DFT results

Compound & Space group & Method & E$_f$ [eV per atom] \\
\hline
magnesium calcium telluride MgCaTe$_2$ & P4/mmm & PET-OMat-S (machine-learned potential) & -1.19 \\